{"formula": "Mg4SSe2Te", "sg": "Cm", "case": "neutral Li interstitial, 32-atom cell", "xc": "PBEsol", "theoretical maximum gap around the Fermi energy [eV]": 1.827, "theoretical energy gap between occupied and unoccupied states [eV]": 0.000}
{"formula": "cubic Al3Ni", "sg": "Pm-3m", "case": "(1 1 1) surface plane, d_slab = 6.7 Å", "xc": "PBEsol", "N(E) within ~0.2 eV of E_F [states/eV per atom]": 0.475}